LaWN3 [R3c] | r2SCAN | mean electron effective mass: 1.06 m_e
SrMg₄Si [Cmcm] | r2SCAN | formation energy: -0.2 eV/atom
HoPd₂Pb [Pmmn] | r2SCAN | formation energy: -0.8 eV/atom
MgCuAl [Imma] | r2SCAN | volume: 16 Å³/atom